Ge-doped AlSb (F-43m, 2.7×10²⁰ cm⁻³, 1.56% of Sb sites substituted), non-SOC calculation, ordered array of charge-neutral dopants, undoped r2SCAN+rVV10 cell parameters by LAK on r2SCAN geometries (remark: not checked against measurements) -> E_VBM − E_F 0.113 eV, conduction band edge energy measured from the Fermi level 1.735 eV